Simulation summary

* low-density amorphous InGaZnO₄ (5.53 g/cm³), O atom (bonded to 2 Ga and 1 Zn; 3.55 Å from the defect) at an O vacancy holding one H (charge -1; as H on metal; the missing O was bonded to 2 In, 1 Ga and 1 Zn; nearest metals Zn at 1.6 Å, In at 2.0 Å, In at 2.7 Å, Ga at 3.3 Å and Zn at 3.4 Å): r²SCAN (remark: not checked against measurements; a learned potential made the glass; metals trap two of the electrons, and in HSE06 such forms are almost never as stable as charge +1; includes a lasting rearrangement of the glass; without the cell's charged background, about 0.2 eV higher per unit of positive charge; with the core hole its sign may differ) initial-state O 1s core-level binding energy shift relative to the O average in the defect-free film 0.43 eV, initial-state chemical shift of the O 1s XPS binding energy from the same atom's defect-free value 0.17 eV